First-principles data

the reaction AlBrCl* → AlBr* + Cl* on Al/Sc-terminated Al3Sc(111)
functional: RPBE//rev-vdW-DF2
remark: this method puts whole depositions too far uphill
energy change of the surface reaction, each species adsorbed on its own: -0.09 eV

wurtzite AlN with 41.7% Sc on the cation sublattice, the Sc atoms filling neighboring basal planes in turn, monodomain state, Al28Sc20N48 cell at its equilibrium lattice parameters
functional: HSE06
piezoelectric modulus d33: 12.8 pm/V
piezoelectric modulus d31: -5.2 pm/V
piezoelectric modulus d15: -4.2 pm/V
d33,f with in-plane substrate clamping, along c: 7.20 pm/V

CH2CN* → CHCN* + H* on Cu(111)
functional: RPBE//rev-vdW-DF2
activation energy from the adsorbed reactant: 1.65 eV

a free-standing (101) film of 8 cation layers cut from polar orthorhombic (Pca21) HfO2, polar axis c, with 2 × (F⁻ added on the positive face and O replaced by F on the negative face) per 36 Å² cell
functional: r2SCAN+rVV10
remark: not checked against measurements; it may have no barrier to the lower form; only metastable
cation interlayer relaxation Δd_7,8 vs. bulk (counted from the P+ surface): -4.3 %